Simulation summary

willemite-II Si3N4 (I-43d, #220), neutral V_N center, 28-atom cell | PBE | mean outward displacement of first-shell atoms from the defect site: -0.059 Å | max. displacement of host atoms: 0.079 Å
ordered In0.75Ga0.25Te0.5Se0.5 (P3m1, #156), neutral In_Te center (next to 3 Ga), 32-atom cell | PBE+D3(BJ) | mean outward displacement of first-shell atoms from the defect site: -0.110 Å | max. displacement of host atoms: 0.189 Å